At the the RPA on two polymorphs (on r2SCAN's orbitals) level, zirconium mononitride (ZrN) in P63/mmc, hexagonal shows an energy above the other structure by the RPA of -14 meV per atom.

At the the RPA on two polymorphs (on r2SCAN's orbitals) level, cristobalite-type boron arsenate in I-4, tetragonal shows an energy above the other structure by the RPA of -24 meV per atom.